According to HSE06 hybrid DFT, a (10-10)-oriented surface of intermetallic PtNi3 in R-3m, no. 166 (slab thickness = 4.5 Å) (remark: doubtful: it includes the strain energy of another functional's geometry) has a surface energy σ of 1.79 J/m2.